{"formula": "gallium aluminum nitride (GaAl2N3)", "sg": "P6_3mc", "case": "at a pressure of 16 GPa", "xc": "DFT-PBEsol", "remark": "without LO-TO splitting", "top zone-centre optical mode [cm^-1]": 902}
{"formula": "scandium niobium oxide (Sc5Nb2O12)", "sg": "C2/m", "case": "-1% (100) biaxial strain", "xc": "DFT (r2SCAN)", "remark": "without LO-TO splitting", "top zone-centre optical mode [cm^-1]": 800}
{"formula": "cadmium tin sulfide (Cd2SnS3)", "sg": "P-3m1", "xc": "DFT (LDA)", "remark": "without LO-TO splitting", "top zone-centre optical mode [cm^-1]": 259}
{"formula": "ordered Zn0.5Cd0.5Se", "sg": "P4/mmm", "xc": "PET-OMat-S (machine-learned potential)", "remark": "without LO-TO splitting", "top zone-centre optical mode [cm^-1]": 177}
{"formula": "scandium iodide (ScI3)", "sg": "R-3", "case": "(0001)-plane biaxial strain: +3%, cell clamped out of plane", "xc": "DFT (LDA)", "remark": "without LO-TO splitting", "top zone-centre optical mode [cm^-1]": 254}
{"formula": "La-Lu-Sc-Cd compound LaLuScCd3", "sg": "I4/mmm", "xc": "DFT (r2SCAN)", "remark": "without LO-TO splitting", "top zone-centre optical mode [cm^-1]": 174}
{"formula": "AuBiW2O8", "sg": "I-4", "xc": "DFT (r2SCAN)", "remark": "without LO-TO splitting", "top zone-centre optical mode [cm^-1]": 898}
{"formula": "CaMgSbCl", "sg": "R-3m", "xc": "PET-OMAD-S+D3(BJ) (machine-learned potential)", "remark": "without LO-TO splitting", "top zone-centre optical mode [cm^-1]": 267}